First-principles data

Calculations on hexagonal LaSiO3F [P-62c, #190] with DFT (r2SCAN) yield a self-trapping energy for holes of 0.83 eV and a separation between the STH level and the top of the valence band of 2.19 eV.
Calculations on orthorhombic Mn9Pt2B8 [Pbam, #55] with DFT (r2SCAN) yield a heat of formation of -0.38 eV per atom.
Calculations on monoclinic SrBi2O4(100) [C2/m, #12] with DFT (r2SCAN) yield a γ_surf of 0.06 J m⁻².
Calculations on triclinic CdZn3In4Ge4N12 [P1, #1] with DFT (r2SCAN) yield a heat of formation of -0.18 eV per atom.
Calculations on monoclinic SrTi3O7(100) [P21/m, #11] with DFT (r2SCAN) yield a γ_surf of 0.38 J m⁻².
With DFT (r2SCAN), we obtain for trigonal MgRu3 [P-3m1, #164] a heat of formation of 0.09 eV per atom.
With r2SCAN+rVV10, we obtain for K2Sr14Ge3Te9 [P2] a mass per unit volume of 4.61 g cm⁻³, an energy above the convex hull of competing phases of 45 meV per atom and a cohesive energy of the solid of 3.75 eV per atom.
Calculations on Fe3Co4Ga [Im-3m] with DFT (r2SCAN) yield a mass per unit volume of 8.56 g cm⁻³, an energy above the convex hull of competing phases of 20 meV per atom, a cohesive energy of the solid of 4.69 eV per atom and a total density of states (TDOS) at EF of 0.18 per eV per atom.
Calculations on cubic PdIn [Pm-3m, #221] with DFT (LDA) yield a mass per unit volume of 11.06 g cm⁻³, an energy above the convex hull of competing phases of 14 meV per atom and a total density of states (TDOS) at EF of 0.34 per eV per atom.
Calculations on rhombohedral Ni6Mo2Sb2O17 [R32, #155] with r2SCAN+U+rVV10 (remark: the magnetic order is undecided) yield a site magnetic moment (max.) of 1.70 μ_B, a magnetization of 0.00 T and an energetic preference for ferromagnetism over the lowest-lying alternative ordering of -14 meV per magnetic atom.
Calculations on tetragonal BaIr4Al4 [P4/nmm, #129] with r2SCAN+rVV10 yield a bulk modulus B0 of 76 GPa.
Calculations on orthorhombic Ti3Nb7B20 [Pmmm, #47] with DFT (r2SCAN) yield a volume per atom of 9.0 A^3/atom.
With optB86b-vdW, we obtain for monoclinic HfSnCl2F4 [Cm, #8] a magnetic moment per atom of 0.00 μ_B/atom.
Calculations on rhombohedral Ca2AlNbO6 [R3, #146] with DFT (r2SCAN) yield a bulk modulus B0 of 151 GPa.
Calculations on tetragonal SnGe2Si [I-42d, #122] with hybrid DFT (HSE06) yield a calculated energy gap of 0.97 eV.
With r2SCAN, against HSE06's band edges, we obtain for Si(P) in chalcopyrite-type ZnGeP2 an acceptor energy level EA measured from the top of the valence band of 0.25 eV, a depth of the defect's deepest level from the nearer band edge of 0.25 eV, an E_peak of the acceptor emission of 1.49 eV and a classical barrier for nonradiative carrier capture of 3.63 eV.